crystal & case & theory & intrinsic atomic orbital charge on Co [e] & mean intrinsic atomic orbital charge per ethanolamine ligand [e] & mean intrinsic atomic orbital charge per water ligand [e] & intrinsic atomic orbital charge on the most positive H [e] \\
\hline
triply charged cation [Co(C2H7NO)2(H2O)2]³⁺ in water & octahedral, singlet, ligand bound by 2 alcohol OH and 2 amine N, protonated at coordinated alcohol O ×2; ligand, in any protonation state: ethanolamine & ωB97M-V/SMD//B3LYP-D4 with no outer waters & 1.39 & 0.60 & 0.21 & 0.457 \\